First-principles data

DFT-PBEsol run on Sn-doped tetragonal ZrO₂ (P42/nmc) with 25% of the cation sites substituted, zero pressure, one Zr₂₄Sn₈O₆₄ SQS (remark: the same calculation in r2SCAN+rVV10 missed its lab check; the tetragonal cell is distorted, and is tetragonal only on average; linear only in small fields) finished: mean static dielectric constant at fixed strain = 50.9, lowest eigenvalue of the clamped static dielectric tensor = 19.0, intermediate principal static dielectric constant at constant strain = 54.4, largest principal low-frequency dielectric constant, clamped (fixed strain) = 79.2